Computed values

OFR2 predicts that Zr3Co2PtAl3 in P-62m has a density of states N(E) averaged over approximately E_F ± 0.4 eV of 0.595 states/eV per atom.